At the PBE level, ordered In0.5Al0.5N (I-42d, tetragonal) shows an atomic volume of 13.1 Å³ per atom.
According to LDA, a neutral gallium vacancy (site 2 of 3) in Ga3In3As5Sb (P3m1, trigonal) (36-atom supercell, referenced to the pure elements) (remark: doubtful: it includes the strain energy of another functional's geometry) has a defect formation energy of 1.44 eV.
According to RPBE, SnSi2O6 (C222) has an atomic volume of 16.7 Å³ per atom.
At the PBE level, Sn3Ge8Si3 (Cm, monoclinic) shows a computed energy band gap of 0.00 eV.
At the PBE level, Pd2TeSe3 (P21) shows an atomic volume of 25.9 Å³ per atom.
At the LDA level, the (111) facet of fcc Co (slab thickness = 8.1 Å) shows a net magnetic moment μ of 1.66 Bohr magnetons per atom.
At the PBEsol level, the (101) surface of Ti4NbRu5 (P4/m) (8.4 Å film) shows a work function Φ of 3.82 eV.
At the r²SCAN level, silicon substituting for boron in BSb (F-43m, cubic) (1 out of 16) (remark: doubtful) shows a net magnetic moment of the simulation cell (spin only) of 0.333 μB and a max. atomic spin moment m_s of 0.015 μB.